Ba6MgSr2 in C2/m, no. 12 by DFT-r2SCAN -> closest Sr–Mg contact distance 3.62 Å, closest Ba–Mg contact distance 3.91 Å, closest Ba–Sr contact distance 4.25 Å, closest Ba–Ba contact distance 4.38 Å
Mn7O12Y in Im-3, no. 204 by DFT-r2SCAN -> closest Mn–O contact distance 1.93 Å, closest Y–O contact distance 2.60 Å
rock-salt CZr by DFT-r2SCAN -> closest Zr–C contact distance 2.36 Å
HgScSmTl in F-43m, no. 216 by DFT-r2SCAN -> closest Sc–Hg contact distance 3.19 Å, closest Sm–Tl contact distance 3.19 Å
AgInS2 in Pna21, no. 33 by DFT-r2SCAN -> closest In–S contact distance 2.47 Å, closest Ag–S contact distance 2.55 Å
Sc3Te4 in C2/m, no. 12 by r²SCAN+rVV10 -> closest Sc–Te contact distance 2.88 Å